First-principles data

Al8 La1 Mn4 (I4/mmm, no. 139) was studied in HSE06 (remark: not the ground state), where its density of states within about 0.4 eV of the Fermi level equals 0.349 states/eV per atom, its spin polarisation near the Fermi level equals -32.56 % and its largest spin moment on one atom equals 3.639 μB.
The neutral N vacancy (site 4 of 5) in Ga1 In5 N5 Sb1 (P3m1, no. 156) (36-atom cell) was studied in HSE06, where its density of states within about 0.4 eV of the Fermi level equals 0.114 states/eV per atom.